First-principles data

| compound | space group | theory | unsigned quadrupole coupling constant (QCC) of S [MHz] | position of the highest-frequency peak in the sulfur NQR spectrum [MHz] |
|---|---|---|---|---|
| Ag$_{3}$SnSe$_{2}$S$_{2}$ | C2, no. 5 | r2SCAN+rVV10 | 17.3 | 8.64 |